First-principles data

At the HSE level, LiRhSe2 [R-3m] (remark: doubtful) shows an electron effective mass m* of 0.56 m_e.

At the MVS level, Y2Se3 [R-3c] shows an electron effective mass m* of 0.89 m_e.